DFT results

* trigonal Zn6Te5S (P31m): LDA calculated band gap 0.83 eV
* SnBiSbTe4 (P2/m), sheet, 1 layer: LAK calculated band gap 0.79 eV
* (100) monoclinic Cd2Zn3S5 surface (C2), 13.2 Å film: HSE calculated band gap 2.15 eV
* (100) tetragonal K3InBr4 surface (I4/mmm), 13.1 Å film: r²SCAN+D3(BJ)-ATM calculated band gap 3.16 eV
* (100) orthorhombic MgHgS2 surface (Pna2_1), 14.2 Å film: HSE calculated band gap 2.54 eV
* tetragonal LaSc5Zn4 (P4/mmm): HSE calculated band gap 0.00 eV
* (10-11) trigonal BaAl2Ti2O8 surface (P-3), 4.1 Å film: HSEsol+SOC calculated band gap 5.58 eV
* PdSbF6 (Fm-3m), (001) surface, 12.5 Å film: HISS calculated band gap 0.00 eV
* (101) tetragonal Cu4As surface (I4/m), 9.3 Å film: BEEF-vdW calculated band gap 0.00 eV
* YSc2Sb3 (I4/mmm), (100) surface, 4.2 Å film: HSE calculated band gap 1.07 eV
* ZrPt2Se5Te (Cm): rVV10 calculated band gap 0.16 eV
* (100) tetragonal Ag2CuPS4 surface (I-4), 8.3 Å film: HSE03 calculated band gap 2.28 eV
* monoclinic Cd3TeSe2 (C2): GGA-PBEsol calculated band gap 0.00 eV
* CaSn2Te3, (001)-oriented slab, about 13 Å thick ({110} on the underlying cubic axes), with S for the outermost Te: HISS calculated band gap 1.22 eV
* (10-10) rhombohedral WCo surface (R-3m), 4.6 Å film: r²SCAN calculated band gap 0.00 eV
* (11-20) rhombohedral AlB3N4 surface (R3m), 4.0 Å film: HSE calculated band gap 2.08 eV
* tetragonal CuGa2PS2 (I-4m2): DD-RSH-CAM calculated band gap 1.97 eV
* orthorhombic BeZnTe2 (Pmc2_1): DD-r²SCANH calculated band gap 2.63 eV
* monoclinic VHf2Se2S4 (C2/m): PBEsol+DMFT calculated band gap 0.00 eV
* IrCoCuAl, (110)-oriented slab, about 8 Å thick: HSE03 calculated band gap 0.00 eV
* (101) tetragonal TaMo3 surface (P4/nmm), 9.2 Å film: r²SCAN+SOC calculated band gap 0.00 eV
* tetragonal FeRh2Pt (I-4m2): PBEsol+SOC calculated band gap 0.00 eV
* (101) MoSi2-type Ti2Pd surface (I4/mmm), 14.7 Å film: HSE calculated band gap 0.00 eV
* Ti2N2S (Cmc21), (010) surface, 8.9 Å film: optB88-vdW calculated band gap 1.53 eV